Computed values

Mo₄Ta₃Ti (P4/mmm) by r²SCAN → free-carrier plasma energy without interband screening 7.61 eV, lowest-energy plasmon 11.11 eV, localized surface plasmon resonance quality factor −ε_1/ε_2 at 633 nm 0.14, solar-weighted absorptance of an optically thick sample 33 %, T_vis of a 10 nm film 26 %, spectral width of the indefinite-permittivity range 0.00 eV
Mn₂N (dimanganese nitride) (C2/m) by r²SCAN → worst-axis ρ_0λ 42.8 ×10⁻¹⁶ Ω m²
Sc₈GeP₃Se₄ (R3̄m) by r²SCAN → free-carrier plasma energy without interband screening 4.01 eV, smallest principal Drude plasma energy ħω_p 3.44 eV, lowest-energy plasmon 17.91 eV, solar-weighted absorptance of an optically thick sample 60 %, T_vis of a 10 nm film 45 %, spectral width of the indefinite-permittivity range 0.07 eV
Ta₃NpLi₄N₈ (R3̄m) by r²SCAN → calculated total gap width in the non-metallic spin channel 1.64 eV